| formula | system | theory | remark | stable charge across the gap of monoclinic HfO2 [e] |
|---|---|---|---|---|
| oxygen-vacancy–fluorine complex near the interface of m-HfO2(001) grown on a-SiO2 | distance to interface 1 = 2.5 Å, in m-HfO2 | r²SCAN | one site in one model; shallow levels aren't counted | 1 |